First-principles data

| crystal | system | functional | remark | mean energy of the Ti d level in the valence band (above the valence band edge) [eV] | bottom of the Ti d level in the valence band (above the valence band edge) [eV] | top of the Ti d level in the valence band (above the valence band edge) [eV] | filling of the Ti d level in the valence band [%] | share on Ti of the Ti d level in the valence band [%] |
|---|---|---|---|---|---|---|---|---|
| silicon (space group Fd-3m) substitutionally doped with titanium to 7.7×10²⁰ atoms/cm³ (1.56 atomic percent) | without spin-orbit coupling, periodic arrangement of neutral dopant atoms, undoped bulk r2SCAN cell dimensions | TASK on r2SCAN geometries | not checked against measurements | -0.65 | -1.07 | -0.36 | 100 | 30 |